Computed values

formula & symmetry & case & functional & ⟨mh*⟩ (G₀W₀) [m₀] \\
\hline
HfO2 & P42/nmc & - & G0W0@r²SCAN, with spin-orbit coupling where it matters, averaged at 300 K, over all directions & 1.82 \\
defect chalcopyrite CdAl2S4 & I-4 & - & G0W0@r²SCAN, with spin-orbit coupling where it matters, averaged at 300 K, over all directions & 2.40 \\
In₄Ca₂As₃P & P3m1 & start: r²SCAN, carriers: holes & G0W0@r²SCAN, with spin-orbit coupling where it matters, averaged at 300 K, over all directions & 0.19 \\
AlZnSbTe & R3m & - & G0W0@r²SCAN, with spin-orbit coupling where it matters, averaged at 300 K, over all directions & 0.37 \\
Nb₂PbO₆ & P3̄1c & start: r²SCAN, carriers: holes & G0W0@r²SCAN, with spin-orbit coupling where it matters, averaged at 300 K, over all directions & 0.86 \\
SnTiRa₂O₆ & Fm3̄m & - & G0W0@r²SCAN, with spin-orbit coupling where it matters, averaged at 300 K, over all directions & 1.16 \\